Simulation summary

According to transition-state theory on HSE06-D3(BJ)//r2SCAN+rVV10, the reaction O-H* + HfCl4 → O-HfCl3* + HCl at a full inhibitor layer of imidazole (bound by imidazole + OH* → C3H3N2* + H2O; 3.3 per nm²) on a-HfO2 with an OH site density of 6.7 sites/nm² (cell footprint 1.19 nm², gas pressure set to 10 Pa) (remark: not checked against measurements; an unconfirmed saddle; one patch of a glass that a learned potential made; with estimated vibrations) has a Arrhenius activation energy of the reaction from the adsorbed state (250 °C) of 1.17 eV, a log10 of the rate constant of the reaction from the adsorbed state in s⁻¹ (250 °C) of 1.9 and a log10 of the reverse rate constant in s⁻¹ (250 °C) of 9.1.
At the transition-state theory on ωB97M-V//r2SCAN+rVV10 level, the reaction O-H* + Cu(hfac)2 → O-Cu(hfac)* + Hhfac (Cu(hfac)2 = bis(hexafluoroacetylacetonato)copper) at a full inhibitor layer of (dimethylamino)trimethylsilane (bound by SiMe3(NMe2) + H* → SiC3H9* + C2H7N; 2.8 per nm²), less one molecule per cell, on a-SiO2 with an OH site density of 4.1 sites/nm² (cell footprint 1.45 nm², gas pressure set to 10 Pa) (remark: not checked against measurements; an unconfirmed saddle; one patch of a glass that a learned potential made; the slab has a lower form; with estimated vibrations) shows a Arrhenius activation energy of the reaction from the adsorbed state (250 °C) of 1.12 eV, a log10 of the rate constant of the reaction from the adsorbed state in s⁻¹ (250 °C) of 1.4, a log10 of the reverse rate constant in s⁻¹ (250 °C) of 11.6 and a log10 of the reaction probability per collision (250 °C) of -8.4.
At the transition-state theory on rev-vdW-DF2//r2SCAN+rVV10 level, the reaction MoCl5 → MoCl4* + Cl* at a full inhibitor layer of iodoethane (bound by EtI → C2H5* + I*; 1.7 per nm²) on bare TiN(100) (1.78 nm² cell, gas at 10 Pa) (remark: not checked against measurements; its electronic state is in doubt; the inhibitors move aside, over an unknown barrier; with estimated vibrations) shows a Arrhenius activation energy of the reaction from the adsorbed state (400 °C) of 0.99 eV, a log10 of the rate constant of the reaction from the adsorbed state in s⁻¹ (400 °C) of 5.8, a log10 of the reverse rate constant in s⁻¹ (400 °C) of 6.8 and a log10 of the forward rate per site in s⁻¹, ignoring the reverse reaction (400 °C) of 4.1.